Simulation summary

orthorhombic Mn2Fe (Cmcm) by r2SCAN meta-GGA => resistivity × MFP, worst axis 18.6 ×10⁻¹⁶ Ω m², degree of spin polarization of the current 19 %
tetragonal La2Pd4Ga3Al (P-4m2) by r2SCAN meta-GGA => EFG Vzz (La) 3.04 ×10²¹ V/m², EFG asymmetry parameter η at the La site 0.33, size of the La NMR quadrupolar coupling CQ 15.1 MHz, highest-frequency La NQR line 3.21 MHz, EFG Vzz (Al) -0.72 ×10²¹ V/m², EFG asymmetry parameter η at the Al site 0.00
tetragonal Ca5Au4Zn (P4/mmm) by r2SCAN meta-GGA => colour parameter L* 73, a* coordinate in CIELAB color space 21, CIELAB b* (+ yellow, − blue) 4, chroma C* 21
rhombohedral BaSrIn2Cl6 (R3) by r²SCAN+rVV10 => occupied Cl 3p band center relative to the valence band maximum -2.62 eV
tetragonal SrAmVO4 (I4mm) by r²SCAN+U => ⟨V_Bader⟩(Sr) 15.7 Å^3, ⟨V_Bader⟩(Am) 18.5 Å^3, ⟨V_Bader⟩(V) 7.1 Å^3, ⟨V_Bader⟩(O) 12.6 Å^3
C15H15IN2O4 (Cc) by r²SCAN+rVV10 shifted to the HSE06 gap => photon energy hν at the 1 per micron onset of direct absorption 3.35 eV, calculated onset energy in excess of the band gap Eg 0.03 eV, photon energy hν at the 10 per micron onset of direct absorption 3.35 eV, coefficient of direct absorption for 589 nm light 0.00 per μm, ideal solar cell efficiency η (thickness L = 0.5 μm, direct absorption) 2.0 %
C6H6AgNO3S (P21/c) by r²SCAN+rVV10 => energy separation ΔE to the next valence band 0.00 eV
tetragonal SrEuH2Br2 (P4mm) by r2SCAN meta-GGA => effective mass of electrons 0.59 m₀